compound; space group; case; functional; result; lab value
Nb₆InSi; F4₁32; -; r2SCAN; formation energy -0.25 eV/atom; -
Ni₃Ga₂SbO₈; R3̄m; double counting: following, bands: r2scan, kelvin: 600, wavelength: 5000; r2SCAN+DMFT at 600 K with no U on the anions, paramagnetic, from the conductivity under 0.5 eV; plasma energy of the conductivity under 0.5 eV by DMFT 2.17 eV; -
ScSb₃O₆; P2₁; -; r2SCAN+rVV10; formation energy -2.00 eV/atom; -
MoTeSe; P3̄m1; -; r2SCAN+rVV10; net magnetic moment 0.00 μB/atom; -
LiYCd₂Te₄; P3m1; -; r2SCAN+rVV10; "density 5.18 g/cm³; cohesive energy 3.29 eV/atom"; -
W₃Si₄O₈S₆; P6̄2m; -; DD-r2SCANH with spin-orbit coupling; theoretical band gap 2.59 eV; -
W₅Mo₄Re₃C₁₂; P6̄; -; r2SCAN; bulk modulus 402 GPa; -
Ca₄MgNi; F4̄3m; -; r2SCAN; "shear modulus 12 GPa; Young's modulus 32 GPa"; -
Na₂GdYSe₄; R3̄m; -; r2SCAN; formation energy -1.98 eV/atom; -
OsGaAs; C2/m; -; r2SCAN+rVV10; formation energy -0.12 eV/atom; -
La₈Ac₃TlPo₁₂; P3̄m1; -; r2SCAN; "density 8.19 g/cm³; energy above competing phases 71 meV/atom; cohesive energy 4.33 eV/atom; states at Fermi level 0.65 per eV per atom"; -
BeGa2O4; R-3; -; r2SCAN, Reuss's bound at 300 K; Reuss bulk modulus at 300 K by r2SCAN 156.0 GPa; -
ZnGa2SnP4; I-42m; -; HSE06+D3; formation energy -0.37 eV/atom; -
Mn₄FeGe₃; P3̄1m; -; r2SCAN; "density 7.39 g/cm³; energy above competing phases -6 meV/atom; cohesive energy 3.83 eV/atom; states at Fermi level 0.38 per eV per atom"; -
FeTiO₃; P1̄; -; r2SCAN+U; "largest atomic moment 3.42 μB; magnetisation 0.00 T; lead of parallel spins over the best other order -3 meV per magnetic atom"; FeTiO3 (ilmenite, R-3): ordered moment 4 μB (for Fe)
Ti5ZnB3N2; Cmcm; -; r2SCAN; net magnetic moment 0.00 μB/atom; -